When monoclinic TaSi2C3 (Cm) is calculated with TPSS, the DOS within ~0.4 eV of EF is 0.269 states/eV per atom.
We ran HSEsol on orthorhombic GeSi5 (Pmn21) and found that its calculated minimum direct band gap is 1.140 eV.
We ran DFT (r2SCAN) on monoclinic Cd4ZnSTe2Se2 (C2) and found that its E_f is -0.67 eV per atom.
We ran mBEEF on the rhombohedral potassium azide(11-20) surface (R-3m) (10.3 Å film) and found that its calculated minimum direct band gap is 4.158 eV.
When Ge substituting for Nb in L12 NbRu3 (Pm-3m) (25% Ge) is calculated with r2SCAN+rVV10, the DOS within ~0.4 eV of EF is 1.040 states/eV per atom.
We ran WC on the (100) surface of Ti3Ga (Pmmn) (6.9 Å film) and found that its work function φ is 3.88 eV.
When a sheet of BiSbSe3 (Pmn21) (1 layer) is calculated with rVV10, the cleavage energy is 0.50 J m-2.
We ran PET-OMAD-S (machine-learned potential) on Sr_i (q = 0) in monoclinic Sr3MgAg8 (Cm) (36-atom cell, from the pure elements) (remark: doubtful: a label or description may not fit the structure that was computed) and found that its formation energy is 1.20 eV.
When tetragonal BaAg2In2 (P4/nmm) is calculated with DFT (r2SCAN), the DOS within ~0.2 eV of EF is 0.629 states/eV per atom.
When Ag substituting for Cu in CuNO3 (R-3c) (1 in 8) is calculated with DFT (PBEsol), the substitution energy E_sub is 0.30 eV.
When trigonal PdNi5 (P-3m1) is calculated with PBEsol+DMFT, the maximum long-time d-shell magnetic moment in the paramagnetic phase is 0.426 Bohr magnetons and the largest instantaneous d-shell magnetic moment is 1.047 Bohr magnetons.
When hexagonal MoRuGe (P-6m2) is calculated with MACE-MPA-0 (machine-learned potential), the E_f is -0.16 eV per atom.